First-principles data

At the DFT-HSE06 level, SrMgGe [Pnma, no. 62] shows a calculated band gap of 0.38 eV. At the rVV10 level, V3IrPt2 [C2/m] shows a calculated band gap of 0.00 eV. At the DFT-PBEsol level, TiAg [Pmma] (+1.2% biaxial strain in the (010) plane) shows a calculated band gap of 0.00 eV. At the DFT-PBEsol level, RuPt2Al4 [R-3m, no. 166] (-2% uniaxial strain along [0001]) shows a calculated band gap of 0.00 eV. According to DFT-HSE06, Cd2SnS2Se [P3m1, no. 156] (on the lattice of Pb2SnS2Se) (remark: doubtful: a control may not isolate what it is meant to, or may not be quite as described) has a calculated band gap of 0.86 eV. In the lab, MgSnO3 (phase not stated) shows an optical gap of 3.38 eV (film, direct allowed, spray-deposited from 1:1 Mg:Sn solution, annealed at 500 C, Tauc plot). At the GW (G0W0@HSE06) level, magnesium metastannate (MgSnO3) [R32, no. 155] shows a calculated band gap of 4.90 eV. According to DFT-HSE06, GaAl3BAs5 [R3m, no. 160] (-1.5% biaxial strain in the (0001) plane) has a calculated band gap of 1.00 eV. According to DFT-HSE06, TiSn [P63/mmc, no. 194] has a calculated band gap of 0.00 eV. At the Hartree-Fock+SOC level, ScSF [P4/nmm, no. 129] (on the lattice of YSF) shows a calculated band gap of 8.74 eV. According to BLYP, SrMgZn2 [R-3m, no. 166] has a calculated band gap of 0.00 eV. According to r²SCAN+D3(BJ)-ATM+SOC, BaCaBeSb2 [Cmc21, no. 36] (+1.6% biaxial strain in the (100) plane) has a calculated band gap of 0.33 eV. At the DFT (LDA) level, ordered HgS0.5Se0.25Te0.25 [P3m1, no. 156] shows a calculated band gap of 0.00 eV. According to DFT-PBEsol, BeZnSnSiAs4 [I-4, no. 82] has a calculated band gap of 0.54 eV. According to DFT-HSE06, AsNO [Cc, no. 9] has a calculated band gap of 4.28 eV. According to PBE0, Ca3AlGa2Si2TaO14 [C2, no. 5] has a calculated band gap of 6.81 eV. According to QSGW, CaCu2SiS4 [I-42m] (+1.6% uniaxial strain along [100]) has a calculated band gap of 3.64 eV. At the DFT (LDA) level, ordered Sn0.5Ge0.5Se0.75Te0.25 [Pm, no. 6] (+4.5% uniaxial strain along [010]) shows a calculated band gap of 0.57 eV. At the vdW-DF2 level, Na2PbOTe [P4/mmm, no. 123] shows a calculated band gap of 0.47 eV. According to OFR2, MgZn5S3Se3 [P3m1, no. 156] has a calculated band gap of 1.87 eV. At the HISS level, iridium dinitride (IrN2) [P21/c, no. 14] (+1.2% biaxial strain in the (010) plane) shows a calculated band gap of 1.46 eV. At the DFT-r2SCAN level, Pt3Au2Cu [P-3m1, no. 164] (-1.5% uniaxial strain along [1-100]) shows a calculated band gap of 0.00 eV. According to TASK, K4H2ClBr [P2/m, no. 10] (at 4 GPa) has a calculated band gap of 6.75 eV. At the DSH level, IrAsTe [P213, no. 198] shows a calculated band gap of 1.45 eV. According to DFT-HSE06, ordered In0.25Al0.75P0.5Sb0.5 [Cm, no. 8] (-1% biaxial strain in the (001) plane) has a calculated band gap of 1.48 eV. According to DFT (LDA), CaPd2Sn [P4/mmm, no. 123] has a calculated band gap of 0.00 eV. According to DFT-PBEsol, LiBeP [P4/nmm, no. 129] (+1.5% uniaxial strain along [001]) has a calculated band gap of 1.08 eV. At the DFT-HSE06 level, BaLa2O2 [I4/mmm, no. 139] (on the lattice of BaY2O2) shows a calculated band gap of 0.00 eV. At the PBEsol+DMFT level, Sr2PdPtAg2Ge4 [C222, no. 21] shows a calculated band gap of 0.00 eV. At the GW (G0W0@r²SCAN) level, CrVO4-type indium orthovanadate (+2.25% shear strain between [010] and [001]) shows a calculated band gap of 5.38 eV. According to WC, ZrIn2Al [I4/mmm] has a calculated band gap of 0.00 eV. According to HSE03, Y8Ru2CoNi [P422, no. 89] has a calculated band gap of 0.00 eV. At the DFT-PBEsol level, ordered Sc1.5Ga0.5YN3 [P3m1, no. 156] (remark: doubtful: two programs disagree under PBEsol) shows a calculated band gap of 1.10 eV.